When a neutral Ca atom interacting with a neutral Rb atom in vacuum (lowest-energy state found, μ > 0 for Rb(δ+) polarity) is calculated with scalar-relativistic r²SCAN, the dipole moment (3.25 Å apart) is 5.54 D, the dipole moment (3.5 Å apart) is 2.59 D and the dipole moment (3.75 Å apart) is 2.92 D.

We ran ωB97M-V//ωB97X-D3(BJ) on the gas-phase EI fragmentation pathway RuCl₂(NH₂) + e⁻ → [RuCl₂]⁺ + NH₂ + 2e⁻ (remark: not checked against measurements) and found that its thermochemical threshold energy at 0 K is 11.96 eV.